Simulation summary

r2SCAN+rVV10 run on hexagonal close-packed Rh, external pressure of 4 GPa finished: ρλ along the c-axis = 2.658 10⁻¹⁶ Ω m²
r2SCAN meta-GGA run on Ru2YP2 [I4/mmm] finished: ρλ along the c-axis = 11.21 10⁻¹⁶ Ω m²
DFT (PBEsol) run on Cu2Ga2Ge [P-3m1], on the lattice of Rh2Ga2Ge finished: ρλ along the c-axis = 9.399 10⁻¹⁶ Ω m²
r2SCAN-L run on HfTiC2 [R-3m] finished: ρλ along the c-axis = 23.92 10⁻¹⁶ Ω m²
DFT (PBEsol) run on CuW4 [I4/m] finished: ρλ along the c-axis = 7.234 10⁻¹⁶ Ω m², polycrystalline Poisson's ratio ν (Hill average) = 0.363, longitudinal sound speed in the polycrystalline material = 4.719 km/s, polycrystalline transverse sound velocity = 2.190 km/s, elastic Debye temperature θ_D = 297.5 K
r2SCAN meta-GGA run on Hf2CoPtGe2 [P3m1] finished: ρλ along the c-axis = 44.30 10⁻¹⁶ Ω m²
r2SCAN meta-GGA run on SnZn2AuBa [I4mm] finished: ρλ along the c-axis = 18.55 10⁻¹⁶ Ω m²
r2SCAN meta-GGA run on Sc2SeP [R-3m] (remark: doubtful) finished: ρλ along the c-axis = 25.13 10⁻¹⁶ Ω m²